DFT results

β-Si3N4(0001) slab terminated by 6.0 NH2 and 6.0 NH per square nanometer of surface, Hf atom (in a molecule with no bond to the surface; bonded to 4 N) of intact adsorbed Hf(NMe2)4, coverage 0.67 × 10¹⁴ cm⁻² / r2SCAN ΔSCF on r2SCAN+rVV10 geometries (remark: not checked against measurements; less sure for a transition metal in a compound) / ΔE_b(Hf 4f7/2) with respect to Hf with 4 N nearest neighbors in gaseous Hf[N(CH3)2]4 -0.59 eV / initial-state effect on the Hf 4f7/2 BE shift, referenced to Hf with 4 N neighbours in gas-phase tetrakis(dimethylamido)hafnium 0.14 eV / final-state part of the Hf 4f7/2 CLS vs. Hf bonded to 4 N in gas-phase TDMAH -0.73 eV
monoclinic ZrO2(001) hydroxylated to 7.5 bridged OH groups/nm², Hf atom (in C4H13HfN2O; bonded to 2 N and O, and to 3 O of the surface) of the adsorbed product of the step O-Hf(NMe2)3* + H2O → O-Hf(NMe2)2(OH)* + HNMe2 (earlier: Hf(NMe2)4 binds at O-H and loses NMe2 as HNMe2), coverage 0.93 × 10¹⁴ cm⁻² / HSE06 ΔSCF on r2SCAN+rVV10 geometries (remark: not checked against measurements; the product may have lower forms; less sure for a transition metal in a compound) / ΔE_b(Hf 4f7/2) with respect to Hf with 4 N nearest neighbors in gaseous Hf[N(CH3)2]4 0.48 eV
monoclinic HfO2(001) hydroxylated to 7.6 bridged OH groups/nm², surface Hf atom (bonded to 6 O, and to F of the adsorbate; 1.2 Å below the adsorbate-free surface's top heavy atom) beside intact adsorbed hexafluoroacetylacetone (enol), coverage 0.95 × 10¹⁴ cm⁻² / PBEsol ΔSCF on r2SCAN+rVV10 geometries (remark: its lab check passed, but had no case like this; at best metastable, as a reacted form is lower; less sure for a transition metal in a compound) / Hf 4f7/2 binding energy shift relative to the substrate peak 0.49 eV
hydroxylated wurtzite ZnO(10-10) (OH_t 3.0 nm⁻², OH_br 3.0 nm⁻², H2O 3.0 nm⁻²), Hf atom (in C6H18HfN3; bonded to 3 N, and to 2 O of the surface) of the adsorbed product of the step O-H* + Hf(NMe2)4 → O-Hf(NMe2)3* + HNMe2, coverage 0.75 × 10¹⁴ cm⁻² / HSE06 ΔSCF on r2SCAN+rVV10 geometries (remark: not checked against measurements; the product may have lower forms; less sure for a transition metal in a compound) / ΔE_b(Hf 4f7/2) with respect to Hf with 4 N nearest neighbors in gaseous Hf[N(CH3)2]4 -0.23 eV
surface-hydroxylated anatase TiO2(001) (4.7 OH_t/nm²), Hf atom (bonded to 4 F, and to 3 O of the surface) of intact adsorbed HfF4, coverage 0.78 × 10¹⁴ cm⁻² / HSE06 ΔSCF on r2SCAN+rVV10 geometries (remark: not checked against measurements; the real surface's full reconstruction is left out; less sure for a transition metal in a compound) / hafnium 4f7/2 core-electron binding energy shift (ΔCEBE) from Hf bonded to 4 F in gaseous HfF4 -2.37 eV
bare Si(100) slab with p(2×2) dimer buckling, Hf atom (bonded to 4 N, and to 2 Si of the surface) of intact adsorbed Hf(NEtMe)4, coverage 0.42 × 10¹⁴ cm⁻² / r2SCAN ΔSCF on r2SCAN+rVV10 geometries (remark: not checked against measurements; less sure, as electrons probably drifted into a level that the hole pulls down; less sure for a transition metal in a compound) / hafnium 4f7/2 photoemission binding-energy shift ΔE_b, referenced to Hf bound to 4 N in tetrakis(ethylmethylamino)hafnium gas 1.01 eV / core-hole screening contribution to the Hf 4f7/2 BE shift, referenced to Hf bonded to 4 N in gaseous tetrakis(ethylmethylamino)hafnium -1.79 eV
hydroxylated β-Ga2O3(010), with 5.8 terminal OH and 5.8 bridging OH per nm², Hf atom (in C11H25HfN3; bonded to 3 N and 5 C, and to O of the surface) of reacted HfCp(NMe2)3 (turned into C11H25HfN3 (with H2 from the slab, on O)), coverage 0.73 per nm² / HSE06 ΔSCF on r2SCAN+rVV10 geometries (remark: not checked against measurements; other products may be lower; less sure for a transition metal in a compound) / Hf 4f7/2 core-level shift relative to Hf bonded to 3 N and 5 C in gas-phase HfCp(NMe2)3 0.77 eV
α-cristobalite SiO2 (101) with a trimethylsiloxy grafting density of 2.4 nm⁻² and a surface OH density of 2.4 nm⁻², Hf atom (in a molecule with no bond to the surface; bonded to 4 N) of intact adsorbed Hf(NEtMe)4, coverage 0.61 × 10¹⁴ cm⁻² / r2SCAN ΔSCF on r2SCAN+rVV10 geometries (remark: not checked against measurements; one of several forms of this termination; less sure for a transition metal in a compound) / hafnium 4f7/2 photoemission binding-energy shift ΔE_b, referenced to Hf bound to 4 N in tetrakis(ethylmethylamino)hafnium gas -0.60 eV / Hf 4f7/2 ΔBE (initial state) relative to Hf bonded to 4 N in gaseous tetrakis(ethylmethylamino)hafnium -0.05 eV / core-hole screening contribution to the Hf 4f7/2 BE shift, referenced to Hf bonded to 4 N in gaseous tetrakis(ethylmethylamino)hafnium -0.55 eV